Computed values

r2SCAN+rVV10 predicts that Ag4TeS5 (space group No. 87) has a density of 6.26 g/cm³, an energy above competing phases of 32 meV/atom, a cohesive energy of 3.12 eV/atom and a states at Fermi level of 0.42 per eV per atom. r2SCAN predicts that Y2Rh2Al (space group Immm) has a bulk modulus of 112 GPa, a shear modulus of 34 GPa and a Young's modulus of 93 GPa. r2SCAN+rVV10 gives the (211) surface of NdFeRu (space group Imma) a work function of 3.25 eV. r2SCAN+U predicts that Fe7Zn2O12 (space group No. 141) has a net magnetic moment of 1.24 μB/atom. r2SCAN predicts that Cu2MgBa2(0001) surface (space group No. 166) (remark: on (0001), C next to Ba, H to Ba and Cu) has a barrier to splitting gaseous CH4 in r2SCAN of 1.124 eV, an energy of CH4's fragments side by side in r2SCAN of -0.05 eV and a transition-state energy for splitting CH4 in r2SCAN of 1.12 eV. r2SCAN predicts that Ta3Si2 (space group P4/mbm) has a shear modulus of 130 GPa and a Young's modulus of 327 GPa. HSE06 predicts that Zn2Li3SbO6 (space group No. 12) has a calculated band gap of 4.61 eV. r2SCAN gives NiLiAsO4(100) surface (space group No. 74) a surface energy of 1.26 J/m2. vdW-DF3-opt2 predicts that 1T-Ta2CS2 (space group P-3m1) has a volume of 15.9 Å³/atom. r2SCAN gives Be2AuZr2(211) surface (space group No. 127) a work function of 3.86 eV. r2SCAN gives AlNiV (space group No. 63) a volume of 12.5 Å³/atom. r2SCAN gives double perovskite IrZnLa2O6 a formation energy of -2.49 eV/atom. r2SCAN0 gives PtPdF6 (space group No. 148) a formation energy of -1.68 eV/atom. HSE06 gives BaRb2Cl6 (space group No. 2) a calculated least direct gap of 3.90 eV. r2SCAN predicts that η-Co2Mo4C has a largest atomic moment of 1.04 μB, a magnetisation of 0.24 T, a size of the spin polarisation at Fermi level of 35 % and a lead of parallel spins over the best other order of 23 meV per magnetic atom. r2SCAN gives TaAgO3 (space group No. 167) a density of 9.23 g/cm³, an energy above competing phases of -1 meV/atom and a cohesive energy of 6.10 eV/atom. As measured, TaAgO3 (perovskite type) has a density of 9.244 g/cm³ (X-ray cell volume). r2SCAN, Reuss's bound at 300 K predicts that rocksalt HfN (space group No. 225) has a Reuss bulk modulus at 300 K by r2SCAN of 272.7 GPa. In experiments on it, the bulk modulus is 260 GPa. the study of adsorption in HSE06+D4 (starting from r2SCAN's structures) gives Nb3Sb(100) surface (space group No. 223) an adsorption energy of S by HSE06+D4 of -3.40 eV. band alignment in G0W0 (on r2SCAN's bands) predicts that Lu2GeO5(110) surface (space group No. 15) (remark: about 0.5 eV more on a face of like energy) has an ionisation energy by G0W0 of 8.95 eV and an electron affinity by G0W0 at the most stable face of 2.59 eV. r2SCAN gives La2Ni3Rh (space group R-3m) a density of 9.16 g/cm³, an energy above competing phases of 42 meV/atom, a cohesive energy of 4.95 eV/atom and a states at Fermi level of 0.67 per eV per atom. HSE06 gives NbInO3 (space group No. 12) a net magnetic moment of 0.00 μB/atom. r2SCAN+rVV10 gives Zr2BS (space group P63/mmc) a bulk modulus of 151 GPa. r2SCAN gives Pt5TiSb(001) surface (space group No. 123) an adsorption energy of O by r2SCAN of 2.082 eV, an adsorption energy of OOH by r2SCAN of 4.30 eV and an adsorption energy of O less that of OOH by r2SCAN of -2.21 eV. HSE06 gives Mo4O11 (space group Pnma) a net magnetic moment of 0.02 μB/atom.